{"compound": "InP (F-43m) at a substitutional Ti doping level of 6.1×10²⁰ cm⁻³ (In-site dopant fraction x = 3.12%)", "system": "neutral-dopant supercell, cell held at the pristine r2SCAN+rVV10 lattice, point symmetry -42m at the site, spin-orbit coupling omitted", "method": "r²SCAN", "remark": "not checked against measurements; another form is close in energy, and other methods may prefer it", "band center of the minority-spin Ti d impurity band in the conduction band relative to E_VBM [eV]": 2.11, "lower band edge of the minority-spin Ti d states inside the conduction band, above E_V [eV]": 1.67, "upper band edge of the Ti d level (minority spin) in the CB above the VB edge [eV]": 2.79, "minority-spin Ti d-level occupancy in the CB [%]": 0.0, "Ti weight of the minority-spin Ti d level in the CB [%]": 50}